formula; space group; functional; result
orthorhombic TiTaPt₂; Cmmm; r²SCAN; sizes of spin moments (with spin-orbit coupling, Ti) 0.61 μB
MgRh6Sb4; P-6m2; r²SCAN; states at Fermi level with spin-orbit coupling 0.48 per eV per atom
monoclinic Ni₅Cu₂Ga₂; C2/m; r²SCAN; "elastic constant (C11) 231 GPa; elastic constant (C12) 139 GPa; elastic constant (C13) 173 GPa; elastic constant (C22) 240 GPa; elastic constant (C23) 164 GPa; elastic constant (C33) 218 GPa"
tetragonal Rh₂NiGa; P4/mmm; r²SCAN; "colour CIELAB (L*) 81; colour CIELAB (a*) 0.00; colour CIELAB (b*) 3; colour CIELAB (C*) 3"
tetragonal Ru₂MoSi; P4/mmm; r²SCAN; "permittivity at 633 nm (ε1) 14; permittivity at 633 nm (ε2) 34"
Ni5RuRh4; C2/m; r²SCAN; "mean Bader charge (Ni) 0.15 e; mean Bader charge (Ru) 0.12 e; mean Bader charge (Rh) -0.22 e"
ScPtSi3; Cmmm; r²SCAN; formation energy -0.67 eV/atom
monoclinic Hf₄Ni₂Ga₅; P2/m; r²SCAN; "electrons per atom (filled shells, Ga 4p) 2.3; band centre from the Fermi level (filled shells, Ga 4p) -3.25 eV"
monoclinic LaBiS₃; P2₁/m; r2SCAN+rVV10; "hole mass (along b) 2.4 m_e; hole mass (at 4° from a) 3.3 m_e; hole mass (at 4° from the normal to the ab plane) 16 m_e"
tetragonal Y₅AuIn₄; P4/mmm; r²SCAN; "electrons per atom (filled shells, Y 4d) 2.1; band centre from the Fermi level (filled shells, Y 4d) -2.13 eV; electrons per atom (filled shells, Au 5d) 9.6; band centre from the Fermi level (filled shells, Au 5d) -5.18 eV; electrons per atom (filled shells, In 5s) 1.2; band centre from the Fermi level (filled shells, In 5s) -5.83 eV"
hexagonal manganese arsenide; -; r²SCAN; "quadrupole coupling size (As) 12.4 MHz; highest NQR line (As) 6.23 MHz"
monoclinic Ni₃Se₄O₁₀Cl₂; C2/m; r2SCAN+U; "electrons per atom (filled shells, Ni 3d) 8.2; band centre from the valence band top (filled shells, Ni 3d) -2.82 eV; electrons per atom (filled shells, Se 4p) 2.1; band centre from the valence band top (filled shells, Se 4p) -5.04 eV; electrons per atom (filled shells, Cl 3p) 5.6; band centre from the valence band top (filled shells, Cl 3p) -2.34 eV"